Calculated properties

Cl6 Cs1 V1 (F4̄3m) by revM06 → calculated max. energy gap near E_F 3.884 eV, calculated electronic gap between occupied and empty levels 3.884 eV